Simulation summary

tetragonal W3P (I-42m, no. 121) by PBEsol → enthalpy of formation -0.19 eV/atom
monoclinic Cu2B2Se3S (C2, no. 5) by TASK → calculated TASK band gap indirectness (E_dir − E_g) 0.00 eV
chalcopyrite MgSnAs2 (I-42d, no. 122) by HSE06 → calculated energy band gap 1.30 eV
tetragonal Ta3Te2 (I4/mmm, no. 139) by the Boltzmann equation for a metal (on r²SCAN's electron-phonon coupling, with PBEsol's spin-orbit correction) → electron MFP at 300 K (r²SCAN, incl. SOC correction if any) 4.4 nm, phonon-limited electrical resistivity at 300 K 44.39 μΩ cm, ρ(300 K) for 8 nm × 8 nm wire (r2SCAN, SOC-corrected where applicable) 39.4 μΩ cm, electron Drude lifetime τ_D at T = 300 K from r2SCAN, with spin–orbit correction if any 7.2 fs, resistivity anisotropy ρ_max/ρ_min (r2SCAN, with any spin-orbit correction) 10.47, r2SCAN electron-phonon resistivity at 300 K in the lowest-resistivity direction, including any SOC correction 31.01 μΩ cm
monoclinic InZr2S4 (P2/m, no. 10) by r²SCAN+rVV10 → compression modulus 38 GPa
cubic Mg3HgSe4 (P-43m, no. 215) by Meep, on r²SCAN+rVV10 with the gap of HSE06 → metalens zone efficiency at 532 nm 61.6 %
Ba2GaSn3 (P3m1), spin-orbit: if heavy by Eliashberg theory (on r²SCAN's linear response, with PBEsol's spin-orbit correction) → coherence length ξ of the defect-free superconductor from r2SCAN, with any correction for spin-orbit interaction 94 nm, relative width of the superconducting gap distribution on the Fermi surface in r2SCAN, with any spin-orbit coupling correction 56 %, λ⟨ω²⟩ (r2SCAN, with any SOC correction) 56 meV²
Mn2FeCr3O8 (R-3m) by r²SCAN+U → thermal-conductivity-weighted median phonon mean free path Λ_50 at 300 K (Boltzmann transport, r2SCAN with Hubbard U) 146.8 nm, Γ_4ph/Γ_total of heat-carrying phonons at 300 K (r2SCAN+U, BTE) 5.2 %